Relaxed structures from a DFT study of Ir(acac)(CO)2 adsorbed on Ir(111) precovered with 5.6 NH per nm²

They can include metastable forms and reference structures, such as a clean host or a free molecule. Learned potentials proposed many of the starting structures, and made any amorphous part.

A slab (C7H16Ir151N9O4), relaxed in rev-vdW-DF2 with the first 100 atoms held:
187
Lattice="13.643 0 0 -6.8215 11.8152 0 0 0 30" pbc="T T F"
Ir 1.364 0.788 6
Ir 4.093 0.788 6
Ir 6.821 0.788 6
Ir 9.55 0.788 6
Ir 12.279 0.788 6
Ir 0 3.151 6
Ir 2.729 3.151 6
Ir 5.457 3.151 6
Ir 8.186 3.151 6
Ir 10.914 3.151 6
Ir -1.364 5.514 6
Ir 1.364 5.514 6
Ir 4.093 5.514 6
Ir 6.822 5.514 6
Ir 9.55 5.514 6
Ir -2.729 7.877 6
Ir 0 7.877 6
Ir 2.729 7.877 6
Ir 5.457 7.877 6
Ir 8.186 7.877 6
Ir -4.093 10.24 6
Ir -1.364 10.24 6
Ir 1.364 10.24 6
Ir 4.093 10.24 6
Ir 6.822 10.24 6
Ir 0 0 8.228
Ir 2.729 0 8.228
Ir 5.457 0 8.228
Ir 8.186 0 8.228
Ir 10.914 0 8.228
Ir -1.364 2.363 8.228
Ir 1.364 2.363 8.228
Ir 4.093 2.363 8.228
Ir 6.822 2.363 8.228
Ir 9.55 2.363 8.228
Ir -2.729 4.726 8.228
Ir 0 4.726 8.228
Ir 2.729 4.726 8.228
Ir 5.457 4.726 8.228
Ir 8.186 4.726 8.228
Ir -4.093 7.089 8.228
Ir -1.364 7.089 8.228
Ir 1.364 7.089 8.228
Ir 4.093 7.089 8.228
Ir 6.821 7.089 8.228
Ir -5.457 9.452 8.228
Ir -2.729 9.452 8.228
Ir 0 9.452 8.228
Ir 2.729 9.452 8.228
Ir 5.457 9.452 8.228
Ir 0 1.575 10.456
Ir 2.729 1.575 10.456
Ir 5.457 1.575 10.456
Ir 8.186 1.575 10.456
Ir 10.914 1.575 10.456
Ir -1.364 3.938 10.456
Ir 1.364 3.938 10.456
Ir 4.093 3.938 10.456
Ir 6.822 3.938 10.456
Ir 9.55 3.938 10.456
Ir -2.729 6.301 10.456
Ir 0 6.301 10.456
Ir 2.729 6.301 10.456
Ir 5.457 6.301 10.456
Ir 8.186 6.301 10.456
Ir -4.093 8.665 10.456
Ir -1.364 8.665 10.456
Ir 1.364 8.665 10.456
Ir 4.093 8.665 10.456
Ir 6.821 8.665 10.456
Ir -5.457 11.027 10.456
Ir -2.729 11.027 10.456
Ir 0 11.027 10.456
Ir 2.729 11.027 10.456
Ir 5.457 11.027 10.456
Ir 1.364 0.788 12.684
Ir 4.093 0.788 12.684
Ir 6.821 0.788 12.684
Ir 9.55 0.788 12.684
Ir 12.279 0.788 12.684
Ir 0 3.151 12.684
Ir 2.729 3.151 12.684
Ir 5.457 3.151 12.684
Ir 8.186 3.151 12.684
Ir 10.914 3.151 12.684
Ir -1.364 5.514 12.684
Ir 1.364 5.514 12.684
Ir 4.093 5.514 12.684
Ir 6.822 5.514 12.684
Ir 9.55 5.514 12.684
Ir -2.729 7.877 12.684
Ir 0 7.877 12.684
Ir 2.729 7.877 12.684
Ir 5.457 7.877 12.684
Ir 8.186 7.877 12.684
Ir -4.093 10.24 12.684
Ir -1.364 10.24 12.684
Ir 1.364 10.24 12.684
Ir 4.093 10.24 12.684
Ir 6.822 10.24 12.684
Ir -0.002 9.452 14.849
Ir 0 0.01 14.899
Ir 10.911 0.007 14.929
Ir 1.376 2.364 14.89
Ir 4.091 2.364 14.888
Ir 6.827 2.36 14.901
Ir 9.559 2.36 14.905
Ir 12.252 2.365 14.942
Ir 0.008 4.731 14.874
Ir 2.734 4.73 14.914
Ir 5.455 4.737 14.897
Ir 8.184 4.731 14.911
Ir 10.919 4.714 14.894
Ir -4.083 7.088 14.905
Ir -1.373 7.088 14.926
Ir 1.363 7.085 14.933
Ir 4.092 7.091 14.851
Ir 6.829 7.091 14.949
Ir 5.456 9.444 14.901
Ir -5.457 9.456 14.894
Ir -2.733 9.455 14.933
Ir -4.107 11.809 14.873
Ir -1.377 11.808 14.917
Ir 1.371 11.809 14.893
Ir 2.727 9.476 14.959
Ir 5.517 1.546 17.143
Ir -0.009 1.603 17.079
Ir 2.744 1.559 17.119
Ir 8.207 1.562 17.055
Ir 6.8 3.928 17.133
Ir 9.518 3.909 17.091
Ir 0.033 6.312 17.132
Ir 2.682 6.26 17.143
Ir 4.075 8.626 17.097
Ir -1.394 8.682 17.144
Ir 1.345 8.654 17.12
Ir -2.749 11.03 17.117
Ir 5.475 11.024 17.062
Ir -0.019 11.055 17.121
Ir 1.457 3.921 17.177
Ir 4.065 3.904 17.165
Ir 5.44 6.291 17.15
Ir -4.033 8.648 17.156
Ir 10.918 1.601 17.347
Ir -1.34 3.91 17.259
Ir 8.112 6.244 17.265
Ir -2.697 6.317 17.252
Ir 6.793 8.675 17.265
Ir 2.749 10.966 17.325
Ir -5.468 11.072 17.254
N 2.804 0.045 18.447
N 0.116 3.09 18.421
N 5.449 3.127 18.404
N 9.539 5.406 18.421
N -1.271 5.56 18.448
N 4.046 7.068 18.393
N 8.237 7.894 18.42
N -0.005 9.468 18.379
N 6.729 10.317 18.466
C 3.025 10.748 19.236
C 11.159 1.541 19.287
Ir 9.245 0.882 19.379
H 0.034 3.003 19.44
H 5.477 3.098 19.428
H 9.574 5.336 19.443
H 4.008 7.116 19.416
H 8.228 7.895 19.446
H 0.05 9.533 19.402
H 2.816 0.069 19.471
H -1.269 5.552 19.474
H 6.672 10.343 19.49
O 3.34 10.03 20.133
O 11.896 1.74 20.206
O 7.586 0.068 20.315
O 8.842 2.681 20.341
H -1.797 11.33 20.295
H 7.364 4.996 20.408
C 6.653 0.726 20.906
C 7.747 2.974 20.943
C 6.688 2.093 21.218
C -1.376 11.712 21.242
C 7.614 4.426 21.322
H 8.572 4.801 21.71
H 4.684 0.469 21.786
H 5.832 2.5 21.756
H -1.074 10.841 21.843
H 6.825 4.593 22.064

A slab (H9Ir150N9), relaxed in rev-vdW-DF2 with the first 100 atoms held:
168
Lattice="13.643 0 0 -6.8215 11.8152 0 0 0 30" pbc="T T F"
Ir 1.364 0.788 6
Ir 4.093 0.788 6
Ir 6.821 0.788 6
Ir 9.55 0.788 6
Ir 12.279 0.788 6
Ir 0 3.151 6
Ir 2.729 3.151 6
Ir 5.457 3.151 6
Ir 8.186 3.151 6
Ir 10.914 3.151 6
Ir -1.364 5.514 6
Ir 1.364 5.514 6
Ir 4.093 5.514 6
Ir 6.822 5.514 6
Ir 9.55 5.514 6
Ir -2.729 7.877 6
Ir 0 7.877 6
Ir 2.729 7.877 6
Ir 5.457 7.877 6
Ir 8.186 7.877 6
Ir -4.093 10.24 6
Ir -1.364 10.24 6
Ir 1.364 10.24 6
Ir 4.093 10.24 6
Ir 6.822 10.24 6
Ir 0 0 8.228
Ir 2.729 0 8.228
Ir 5.457 0 8.228
Ir 8.186 0 8.228
Ir 10.914 0 8.228
Ir -1.364 2.363 8.228
Ir 1.364 2.363 8.228
Ir 4.093 2.363 8.228
Ir 6.822 2.363 8.228
Ir 9.55 2.363 8.228
Ir -2.729 4.726 8.228
Ir 0 4.726 8.228
Ir 2.729 4.726 8.228
Ir 5.457 4.726 8.228
Ir 8.186 4.726 8.228
Ir -4.093 7.089 8.228
Ir -1.364 7.089 8.228
Ir 1.364 7.089 8.228
Ir 4.093 7.089 8.228
Ir 6.821 7.089 8.228
Ir -5.457 9.452 8.228
Ir -2.729 9.452 8.228
Ir 0 9.452 8.228
Ir 2.729 9.452 8.228
Ir 5.457 9.452 8.228
Ir 0 1.575 10.456
Ir 2.729 1.575 10.456
Ir 5.457 1.575 10.456
Ir 8.186 1.575 10.456
Ir 10.914 1.575 10.456
Ir -1.364 3.938 10.456
Ir 1.364 3.938 10.456
Ir 4.093 3.938 10.456
Ir 6.822 3.938 10.456
Ir 9.55 3.938 10.456
Ir -2.729 6.301 10.456
Ir 0 6.301 10.456
Ir 2.729 6.301 10.456
Ir 5.457 6.301 10.456
Ir 8.186 6.301 10.456
Ir -4.093 8.665 10.456
Ir -1.364 8.665 10.456
Ir 1.364 8.665 10.456
Ir 4.093 8.665 10.456
Ir 6.821 8.665 10.456
Ir -5.457 11.027 10.456
Ir -2.729 11.027 10.456
Ir 0 11.027 10.456
Ir 2.729 11.027 10.456
Ir 5.457 11.027 10.456
Ir 1.364 0.788 12.684
Ir 4.093 0.788 12.684
Ir 6.821 0.788 12.684
Ir 9.55 0.788 12.684
Ir 12.279 0.788 12.684
Ir 0 3.151 12.684
Ir 2.729 3.151 12.684
Ir 5.457 3.151 12.684
Ir 8.186 3.151 12.684
Ir 10.914 3.151 12.684
Ir -1.364 5.514 12.684
Ir 1.364 5.514 12.684
Ir 4.093 5.514 12.684
Ir 6.822 5.514 12.684
Ir 9.55 5.514 12.684
Ir -2.729 7.877 12.684
Ir 0 7.877 12.684
Ir 2.729 7.877 12.684
Ir 5.457 7.877 12.684
Ir 8.186 7.877 12.684
Ir -4.093 10.24 12.684
Ir -1.364 10.24 12.684
Ir 1.364 10.24 12.684
Ir 4.093 10.24 12.684
Ir 6.822 10.24 12.684
Ir 0.007 0 14.916
Ir 10.922 -0.001 14.894
Ir -1.358 2.379 14.899
Ir 1.375 2.363 14.896
Ir 4.089 2.365 14.899
Ir 6.816 2.367 14.883
Ir 9.549 2.37 14.898
Ir -2.723 4.719 14.904
Ir 0.008 4.731 14.879
Ir 2.735 4.729 14.921
Ir 5.454 4.74 14.905
Ir 8.183 4.734 14.92
Ir -4.085 7.088 14.906
Ir -1.373 7.087 14.924
Ir 1.36 7.085 14.933
Ir 4.091 7.09 14.86
Ir 6.826 7.093 14.943
Ir 2.725 9.441 14.912
Ir 5.46 9.442 14.915
Ir -5.456 9.457 14.896
Ir -2.735 9.457 14.931
Ir -0.009 9.45 14.855
Ir -4.102 11.809 14.875
Ir -1.374 11.809 14.924
Ir 1.357 11.805 14.896
Ir 8.23 1.544 17.076
Ir -0.03 1.601 17.097
Ir 2.736 1.559 17.121
Ir 10.872 1.56 17.068
Ir 6.794 3.929 17.138
Ir 9.519 3.855 17.133
Ir 0.027 6.308 17.133
Ir 2.671 6.268 17.145
Ir 5.434 6.307 17.142
Ir -1.394 8.689 17.137
Ir 1.352 8.671 17.135
Ir 4.04 8.681 17.145
Ir -2.745 11.03 17.115
Ir 2.761 11.039 17.064
Ir 5.404 11.065 17.125
Ir 5.516 1.557 17.155
Ir 1.441 3.92 17.174
Ir 4.061 3.909 17.168
Ir -2.707 6.313 17.244
Ir -4.035 8.648 17.158
Ir -5.465 11.074 17.239
Ir 0.009 11.088 17.159
Ir -1.381 3.88 17.299
Ir 8.104 6.25 17.251
Ir 6.785 8.679 17.251
N 2.805 0.042 18.445
N 0.101 3.088 18.438
N 5.447 3.136 18.417
N 9.516 5.399 18.406
N -1.285 5.559 18.447
N 4.043 7.078 18.385
N 8.227 7.896 18.417
N -0.01 9.482 18.38
N 6.72 10.326 18.438
H 5.469 3.14 19.44
H 9.531 5.378 19.431
H 4.018 7.08 19.408
H 8.223 7.893 19.443
H 0 9.491 19.404
H 2.848 0.062 19.468
H 0.104 3.053 19.462
H -1.288 5.575 19.472
H 6.694 10.337 19.462
